ωB97M-V/C-PCM//B3LYP-D4 gives the GeH(SiH3)(OH)-SiH3 + HO2⁻ reaction in aqueous solution (Ge–Si bond oxidation, SiGe cluster model) (microsolvated by 3 additional H2O, c(etchant) = 1 mol/L, oxidation in multiple steps) (remark: this method missed its lab check; ωB97M-V's barriers for Ge and SiGe are far above those from measured etch rates) a Gibbs free energy barrier at 25 °C (largest rise from the reactants or any preceding minimum, including off-path minima) of 39.2 kJ mol⁻¹ and a per-bond log10 TST rate (rate in s⁻¹) for 1 M etchant at T = 25 °C of 5.9. r²SCAN gives an In atom (with a share of the trapped electrons; neighbours O at 2.12, 2.14, 2.15 and 2.22 Å; nearest metal In at 2.81 Å; 2.49 Å from the defect) at an O vacancy holding one H (charge -1; as H on metal; the missing O was bonded to 3 In and 1 Zn; nearest metals Zn at 2.1 Å, In at 2.3 Å, In at 2.5 Å, In at 2.5 Å and In at 2.8 Å) in low-density non-crystalline InGaZnO4 (mass density 5.53 g/cm³) (remark: such values missed their lab check, which had only other elements; a learned potential made the glass; it may ionize in a larger cell; metals trap two of the electrons, and in HSE06 such forms are almost never as stable as charge +1) a C_Q(¹¹⁵In) of 284 MHz and a quadrupolar asymmetry of 0.56. HSE06 predicts that near-interfacial O_i defect in an a-HfO2/a-Al2O3 stack (within amorphous Al2O3, 1.5 Å off interface 1, attached to 2 O in charge state q = +2, to 2 Al and 1 Hf in charge state q = -2) (remark: one site in one model; this method missed its lab check) has a spacing of the (q/q−1) and (q+1/q) charge transition levels, U_eff = ε(q/q−1) − ε(q+1/q), at q = +1 of -0.03 eV. LAK on r2SCAN geometries predicts that an O atom (bonded to 1 Ga and 3 Zn; 3.87 Å from the defect) at an O vacancy (charge 0; the missing O was bonded to 2 Ga and 1 Zn; nearest metals Ga at 1.4 Å, Zn at 1.9 Å, Ga at 2.0 Å, Ga at 3.3 Å and Ga at 3.4 Å) in amorphous Ga-Zn oxide (Ga:Zn = 1:1) (remark: such values missed their lab check; a learned potential made the glass; the sign means little, as η is near 1) has a NQCC C_Q for ¹⁷O of -2.62 MHz. r2SCAN+rVV10 gives the reaction Mg-O + HCl → Mg-Cl + H-O of one molecule with one Mg-O bond in MgSiO3 in non-crystalline form (one 2.1 Å bond picked as representative, attacked Mg with 5 O and leaving O with 1 Si + 3 Mg at 89°/94°/141° to the bond, unexposed site) (remark: a learned potential made the glass) a QTAIM charge of the attacked Mg center of 1.69 e and a net Bader charge on the departing O of -1.65 e. RPBE ΔSCF on r2SCAN+rVV10 geometries predicts that an O atom (bonded to N, and to Al of the surface) of intact adsorbed N2O on pristine aluminum (111) substrate (surface coverage 0.91 nm⁻²) (remark: not checked against measurements; at best metastable, as a reacted form is lower) has an O 1s BE shift (after adding the work function of the surface without adsorbates, reference: O attached to N in N2O vapor) of -6.55 eV. transition-state theory on rev-vdW-DF2//r2SCAN+rVV10 gives the etch step *TiF + *F → TiF2(g) (the Ti is an adatom, and takes F from the terrace) on Ti(0001) bearing 3.4 terrace F per nm² (1.19 nm² slab cell) (remark: not checked against measurements; its electronic state is in doubt; r2SCAN+rVV10's magnetism here may be an artefact; the products lie above the transition state) a log10(k [s⁻¹]) of the activated step at 25 °C of 3.9, a log10(k [s⁻¹]) of the activated step at 250 °C of 7.8 and a log10(k [s⁻¹]) of the activated step at 600 °C of 9.9. rev-vdW-DF2 predicts that an ordered monolayer of the sulfonic acid C12H26O3S (R-SO3H → RSO3* + ½ H2, R = dodecyl) on bare Ni(111) (3.85 molecules per nm², 1 per cell) (remark: this kind of calculation missed its lab check) has a z_max(molecules) − z_max(uncoated surface), excluding H atoms of 12.8 Å. HSE06 gives a Mg-for-Si substitution complexed with a Si-on-N antisite in β-trisilicon tetranitride (charge 0, spin 1/2, on the N site with 3 Si at a mean 1.73 Å, about Cs symmetry, nucleus: N with 3 Si at 1.72 to 1.74 Å, 3.68 Å from the atom with the most spin, mean of 2 alike) a PAW-sphere p spin population of the atom of 0.011 electrons. r2SCAN+rVV10//rev-vdW-DF2 predicts that the reaction SiH2Cl2* → SiH2Cl* + Cl* on Si-terminated PtSi(011) (axes b < a < c) precovered with 3.8 CH3 per nm² (slab cell with a surface area of 1.58 nm²) (remark: not checked against measurements) has a surface reaction energy ΔE, each adsorbate in its own cell of -1.65 eV. r2SCAN+rVV10 gives a vacancy of In beside an adatom of H in free-standing monolayer InSe a most stable charge state for EF at midgap of 0.00 e. DD-r2SCAN gives a Ge-for-Si substitution complexed with the Na interstitial in α-quartz silicon(IV) oxide (N↑ − N↓ equivalent to 1 μB at q = 0 and 0 μB at q = -1, higher-lying local minimum at q = 0) (remark: it has rearranged away from the named sites; one charge is never the lowest (negative U)) an E(0/-) - E_VBM of 5.84 eV and an E_CBM - E(0/-) of 4.74 eV. r2SCAN+rVV10 predicts that the band of the rock of CH2 bonded to C and Ir (mixed with the rock of CH3 bonded to C; one mode per cell) at the reacting site after the step ZnEt2 → ZnEt* + Et* on pristine Ir(111) slab (1.0 nm² per periodic cell) (remark: such values missed their lab check in r2SCAN+rVV10; noisy force constants; the product may have lower forms) has a ν̃_harm of 664 cm-1 and a harmonic frequency with H replaced by D of 496 cm-1. r²SCAN gives an O atom (bonded to 4 In; 3.94 Å from the defect) at an O vacancy with one H 2.3 Å away (charge -1; as H on metal; the missing O was bonded to 1 In and 2 Zn; the metals nearest to the vacant site are Zn at 1.5 Å, Zn at 1.6 Å, In at 1.8 Å, In at 3.0 Å and In at 3.7 Å) in non-crystalline In-Zn oxide of metal composition In:Zn = 5:1 (remark: not checked against measurements; a learned potential made the glass; it may ionize in a larger cell; metals trap two of the electrons, and in HSE06 such forms are almost never as stable as charge +1; without the cell's charged background, about 0.2 eV higher per unit of positive charge; with the core hole its sign may differ) an initial-state O 1s core-level shift (CLS) from the mean O binding energy in the defect-free film of -0.14 eV and an initial-state oxygen 1s core-electron binding energy minus that of the same atom without the defect of -0.03 eV. RPBE//r2SCAN+rVV10 gives the etch step (*Ge)GeBr3 + F(g) → *Ge• + GeBr3F(g) (F• breaking the last Ge-Ge back bond; once the site has reacted with 2 Br2) on Ge(100)-(2×1), with one Br on each dimer atom (1.28 nm² cell) (remark: not checked against measurements; includes the strain of a crowded layer) an adsorption energy before reaction (negative if bound) of -0.94 eV. r2SCAN with HSE06 band edges predicts that a Gd-for-Zr substitution in zirconium(IV) oxide (ZrO2) (P4_2/nmc) (remark: the host's gap may be too narrow; the carriers probably lie mostly on the host's atoms; this method missed its lab check; 4f levels left out) has an E(+/-) - E_VBM of 1.36 eV and an E_CBM - E(+/-) of 4.35 eV. RPBE//rev-vdW-DF2 predicts that the C54-TiSi2(111) surface step Si3H8(a) → SiH3SiHSiH3(a) + H(a) (Si-terminated, 3.7 N(CH3)2/nm² preadsorbed) (slab cell with a surface area of 1.36 nm²) (remark: not checked against measurements; an adsorbed state may be short-lived; it may split as it lands; the surface itself rearranges; the layer rearranges into a higher form than its reference, and a lower one may exist) has a surface reaction energy ΔE, each adsorbate in its own cell of 1.16 eV. ωB97X-D3(BJ) predicts that the product complex of the gas-phase reaction MoO2(acac)2 + SiH(NH2)3 → MoH(O)2(acac) + Si(NH2)3(OC(CH3)(CHC(O)(CH3))) (singlet; second reactant: a molecular model of a hydride on nitride; surface modeled: silicon nitride; acac: acetylacetonate) has a r(Si–O) for the bond made in the reaction of 1.73 Å and a Mayer bond order of the Si–O bond formed in the reaction of 1.39. r2SCAN+rVV10 gives one Ar atom in amorphous Na2Si2O5 (at one cell's bottleneck, in a ring of 2 Na, 5 Si and 7 O atoms, centred 1.3 Å from the nearest atom of the undisturbed glass, closest contact Ar to O 2.60 Å, at the transition state) (remark: a learned potential made the glass; bonds of the glass change) a maximum guest harmonic frequency in the frozen-host approximation of 260 cm-1 and a 2nd largest harmonic wavenumber of the guest species with the host immobilized of 150 cm-1. LAK on r2SCAN geometries predicts that an In atom (neighbours O at 2.09, 2.15, 2.16 and 2.21 Å; H at 1.74 Å; nearest metal Zn at 3.12 Å; 1.74 Å from the defect) at an O vacancy holding one H (charge -1; as H on metal; the missing O was bonded to 4 In; nearest metals In at 2.0 Å, In at 2.0 Å, In at 2.5 Å, In at 2.5 Å and Zn at 3.4 Å) in amorphous phase of In-Ga-Zn-O with 10:1:1 cation stoichiometry (remark: such values missed their lab check, which had only other elements; a learned potential made the glass; it may ionize in a larger cell; metals trap two of the electrons, and in HSE06 such forms are almost never as stable as charge +1) has a C_Q(¹¹⁵In) of -380 MHz and a quadrupolar asymmetry of 0.52. r2SCAN+rVV10 gives a Cl atom (in ClOS; bonded to S, and to Hf of the surface) of reacted SOCl2 (split into ClOS (on Hf and O) and Cl (on Hf)) on bare monoclinic HfO2(-111) (coverage 0.76 per nm²) (remark: other products may be lower) a bond length d(Cl-S) of 2.40 Å, a r(Cl_ads–Hf_surf) of 2.71 Å and a vertical position with respect to the top non-H surface atom prior to adsorption of 1.8 Å. ωB97X-D3(BJ) predicts that the transition state of the gas-phase ligand exchange Ta((CH3)3CN)(N(CH3)2)3 + BCl3 → Ta((CH3)3CN)(N(CH3)2)2Cl + BCl2N(CH3)2 (singlet PES, step 2/2) has a r(B–N) for the bond made in the reaction of 1.44 Å and a Mayer bond order of the B–N bond formed in the reaction of 1.16. ωB97X-D3(BJ) gives the O-transfer channel of the gas-phase RuCl4 + N2O reaction leading to RuOCl4 + N2 (remark: a ground state's spin is unsure) a ΔS_rxn at 298 K and 1 bar of -18.3 J/(mol K) and a ΣZPE(products) − ΣZPE(reactants) of -3.3 kJ mol⁻¹. r2SCAN ΔSCF predicts that a Si-for-La substitution complexed with the H interstitial in A-lanthanum sesquioxide (charge -2, atom: Si with 3 O at 1.71 to 1.81 Å and 1 La at 3.22 Å, part of the defect) (remark: such values missed their lab check; the frozen core may make Si's shifts 10 to 20% too large) has a ΔEB(Si 2p) relative to Si_La (q = +1) of -1.78 eV, a Si 2p initial-state CLS vs. Si_La (q = +1) of -1.18 eV and a final-state contribution to the Si 2p core-level shift relative to Si on the La site in charge state +1 of -0.60 eV. r2SCAN with semicore states gives an O atom (bonded to 3 Ga at 1.87 to 1.91 Å) in non-crystalline In-Ga oxide of metal composition In:Ga = 1:5 (melt-quench model no. 7, without defects) (remark: such values missed their lab check; a learned potential made the glass) a NQCC C_Q for ¹⁷O of 5.07 MHz. transition-state theory with Eckart tunneling on r2SCAN-D4//ωB97X-D3(BJ) gives the gas-phase EtCp protonolysis (EtCp)Rh(CO)2 + CH3SH → Rh(CH3S)(CO)2 + EtCpH (EtCpH: 1-ethylcyclopentadiene) (remark: the same calculation in ωB97M-V missed its lab check on rates; part of the path wasn't followed, so the barrier may be higher) a log10 k_HPL at 100 °C (k in cm³/molecule/s) of -23.2, a log10 k_HPL at 200 °C (k in cm³/molecule/s) of -20.6, a log10 k_HPL at 300 °C (k in cm³/molecule/s) of -19.4 and a log10 k_HPL at 400 °C (k in cm³/molecule/s) of -18.7. HSE06 (relaxed in HSE06) predicts that an O vacancy holding one H in amorphous In-Al oxide (In:Al = 2:1) (remark: a learned potential made the glass; not checked against measurements) has a std. dev. of ΔEr per H over sites, vacancy filled from H2 gas, charge 0 when empty and +1 when filled, Fermi level at the conduction band minimum of 0.24 eV and a std. dev. of ΔEr per H over sites, vacancy filled from H2 gas, charge +2 when empty and +1 when filled, Fermi level at the conduction band minimum of 0.44 eV. RPBE//rev-vdW-DF2 predicts that the elementary step SiHCl3* → SiHCl2* + Cl* on the Ir-precovered (19.1 per nm²) Si-terminated IrSi(011) surface, axes b < a < c (slab cell with a surface area of 1.57 nm²) (remark: an adsorbed state may be short-lived; the surface itself rearranges; the saddle is mainly another motion than the bond's breaking) has a reverse barrier height, Eb,rev, from products at infinite separation on the surface of 1.72 eV. r2SCAN+rVV10 predicts that (Mg, Ta) co-doped monoclinic Hf0.5Zr0.5O2 (P21/c) with 6.25% Mg and 12.5% Ta on the cation sites (fully relaxed Hf13Zr13Ta4Mg2O64 supercell, one special quasi-random structure) has an effective coordination number of Mg of 6.4, an average length of bonds to Mg of 2.153 Å, an effective coordination number of O of 3.4 and an average length of bonds to O of 2.117 Å. LAK on r2SCAN geometries gives an O atom (bonded to 2 In and 1 Zn; 3.20 Å from the defect) at interstitial H (charge +1; as a hydroxyl; nearest metals Zn at 2.2 Å, Zn at 2.4 Å, Zn at 2.4 Å, Zn at 2.5 Å and Zn at 3.2 Å) in amorphous In-Ga-Zn oxide (In:Ga:Zn = 2:1:3) (remark: such values missed their lab check; a learned potential made the glass; includes a lasting rearrangement of the glass) a NQCC C_Q for ¹⁷O of 3.50 MHz. r2SCAN+rVV10 gives initially bare Mo(211), after adsorbing 6.2 Br per nm² (0.97 nm² cell) (remark: r2SCAN+rVV10's magnetism here may be an artefact) an avg. Bader partial charge prior to modification, surface Mo binding 1 added Br of -0.09 e, a Q_Bader (mean, after modification) of surface Mo bonded to 1 added Br of 0.15 e, a mean interatomic distance, prior to modification, along the Mo–Mo back bonds that stay intact, for surface Mo binding 1 added Br of 2.669 Å and a mean bond distance from surface Mo carrying 1 added Br to its back-bonded Mo neighbours, intact bonds, after modification of 2.694 Å. r2SCAN+rVV10 gives oxygen vacancy (V_O) in the vicinity of the SiO2/Si(001) interface (0.1 Å into the Si from interface 1, total charge 0, reaction: Si-Si + HCl → Si-Cl + H-Si) (remark: one path at one site in one model; not checked against measurements) an activation energy of the forward reaction of 1.07 eV, a reverse barrier of 0.78 eV and a reaction energy (negative = exothermic) of 0.29 eV.